DFT results

* α-quartz silica, substitutional Y on the Si site, charge +1, spin 1, about C1 symmetry, nucleus: O with 1 Si at 1.59 Å and 1 Y at 2.06 Å, 2.59 Å from the atom with the most spin: hybrid DFT (HSE06) (remark: a lower, rearranged state exists) p-orbital spin population in the atom's PAW sphere 0.044 electrons